{"formula": "Ti₅Mo₃", "sg": "P4/mmm, tetragonal", "xc": "EAM (force field)", "V/N [Å3/atom]": 17}
{"formula": "Mg₄ScZn₅", "sg": "P4/mmm, tetragonal", "xc": "r²SCAN", "a-axis lattice constant [Å]": 3.264, "unit-cell parameter c [Å]": 16.44, "ρ [g/cm3]": 4.448, "average distance from each atom to its closest neighbor [Å]": 2.826, "shortest interatomic distance [Å]": 2.814}
{"formula": "Rb₂SrSe₂O₈", "sg": "R3̄m, rhombohedral", "xc": "MACE-MPA-0 (machine-learned potential)", "bulk modulus B0 [GPa]": 31}
{"formula": "(110) MnFeAs surface", "sg": "F4̄3m, cubic", "case": "9.6 Å film", "xc": "PBEsol", "remark": "doubtful", "surface energy σ [J/m²]": 1.9}
{"formula": "Nb3Rh7", "sg": "C2/m", "case": "(100) surface, 6.9 Å film", "xc": "HSE12s", "remark": "doubtful: it includes the strain energy of another functional's geometry", "surface energy σ [J/m²]": 2.6}
{"formula": "WAlO₄", "sg": "Cmmm, orthorhombic", "xc": "WC", "remark": "doubtful: the cell's symmetry or starting geometry may have kept it from a lower structure", "DOS near EF (about ±0.4 eV) [states/eV per atom]": 0.198}
{"formula": "AlGeTe3", "sg": "P-31m", "case": "sheet, 2 layers", "xc": "HSE06+D3", "computed smallest direct gap [eV]": 1.920, "hole conductivity effective mass (directional harmonic mean) [m_0]": 0.235}
{"formula": "Y₅Ge₆", "sg": "Cmmm, orthorhombic", "case": "Ga at the Ge position (GaGe) (9-fold site), 16.7% Ga", "xc": "PBEsol", "DOS near EF (about ±0.4 eV) [states/eV per atom]": 0.502}
{"formula": "Cd4GeSe6", "sg": "Cc", "case": "Li substituting for Cd (site 2 of 4), 1 in 16", "xc": "r²SCAN", "computed largest energy gap near the Fermi level [eV]": 1.339, "computed gap between the highest occupied and lowest unoccupied levels [eV]": 0.000, "measured": "undoped Cd4GeSe6 (Cc): band gap 1.77 eV (single crystal, direct, photocurrent quantum yield spectra)"}
{"formula": "tetragonal SiS2", "sg": "I-42d", "case": "Au substituting for Si, 1 in 8", "xc": "r2SCAN+rVV10", "net magnetic moment of the simulation cell (spin only) [Bohr magnetons]": 1, "max. atomic spin moment ms [Bohr magnetons]": 0.134}
{"formula": "TiP₂O₆F₂", "sg": "P3̄m1, trigonal", "case": "2D sheet, 2 layers", "xc": "mTASK", "IP [eV]": 8.1}
{"formula": "ScIn₃S₆", "sg": "P2₁/m, monoclinic", "case": "neutral missing In atom (VIn) (site 2 of 3), 40-atom cell", "xc": "PBEsol", "remark": "doubtful", "net magnetic moment of the simulation cell (spin only) [Bohr magnetons]": 0.333, "max. atomic spin moment ms [Bohr magnetons]": 0.095}
{"formula": "(112̄0) In₂Ga₂AsSb₃ surface", "sg": "P3m1, trigonal", "case": "4.4 Å film", "xc": "r²SCAN", "average distance from each atom to its closest neighbor [Å]": 2.598, "slab thickness between the outermost nuclei [Å]": 3.156, "shortest interatomic distance [Å]": 2.400}
{"formula": "AuAgIn₄", "sg": "P4/mmm, tetragonal", "xc": "HSE06", "DOS near EF (about ±0.4 eV) [states/eV per atom]": 0.299}
{"formula": "LaFAt₂", "sg": "R3m, rhombohedral", "case": "Te at the At position (TeAt) (site 1 of 2), 1 in 14", "xc": "SOGGA", "net magnetic moment of the simulation cell (spin only) [Bohr magnetons]": 0.996}
{"formula": "CoNiSi", "sg": "Pnma, orthorhombic", "case": "Mg at the Si position (MgSi), 1 in 8", "xc": "PBEsol", "ΔE_sub [eV]": 2.2}
{"formula": "LiNbO3-type ZnSnO3", "sg": "R3c", "case": "Nb substituting for Sn, 12.5% Nb", "xc": "OFR2", "computed largest energy gap near the Fermi level [eV]": 1.610, "computed gap between the highest occupied and lowest unoccupied levels [eV]": 0.000, "measured": "undoped ZnSnO3 (R3c): band gap 3.4 eV"}
{"formula": "(111) Rb₂ZrBr₆ surface", "sg": "Fm3̄m, cubic", "case": "18.4 Å film", "xc": "HISS", "conduction band minimum below the vacuum level [eV]": 3.1}
{"formula": "Cs₂ZnSnTe₄", "sg": "I4̄2m, tetragonal", "xc": "PBEsol", "lowest ω_opt(Γ) (< 0 if imaginary) [cm-1]": 38.19}
{"formula": "K₂AgSb", "sg": "Cmcm, orthorhombic", "case": "Cd at the Ag position (CdAg), 1 in 8", "xc": "r2SCAN0", "computed largest energy gap near the Fermi level [eV]": 1.175, "net magnetic moment of the simulation cell (spin only) [Bohr magnetons]": 1, "max. atomic spin moment ms [Bohr magnetons]": 0.083}
{"formula": "(112̄0) Y₂PdAs₂ surface", "sg": "P6₃mc, hexagonal", "case": "6.4 Å film", "xc": "HSE06", "remark": "doubtful: this k-mesh is coarse for a metal", "conduction band minimum below the vacuum level [eV]": 3.7}
{"formula": "(010) Fe₅Zn surface", "sg": "Cmmm, orthorhombic", "case": "17.8 Å film", "xc": "MS-PBEl", "magnetization M [Bohr magnetons per atom]": 2.1}
{"formula": "MnFe₂CuTe₄", "sg": "P4̄2m, tetragonal", "xc": "MACE-MPA-0 (machine-learned potential)", "remark": "not the ground state; doubtful: it relaxed to a cell whose proportions differ from the given one's by over 8%", "polycrystalline transverse sound velocity [km/s]": 1.583, "θD from the mean sound velocity [K]": 175.3}
{"formula": "Fe₁₀CoPd", "sg": "C2/m, monoclinic", "xc": "PBEsol", "Poisson's ratio (Voigt–Reuss–Hill average)": 0.295, "speed of sound (longitudinal, polycrystalline) [km/s]": 5.947, "polycrystalline transverse sound velocity [km/s]": 3.209, "θD from the mean sound velocity [K]": 472.6}